Calculated properties

With HSE06 hybrid DFT, we obtain for Hg₄PbCdSe₂Te₄ [C2] a computed band-gap energy of 1.80 eV.
With r2SCAN meta-GGA, we obtain for Ga₂Al₂InSb₅ [Cc] a computed band-gap energy of 0.81 eV.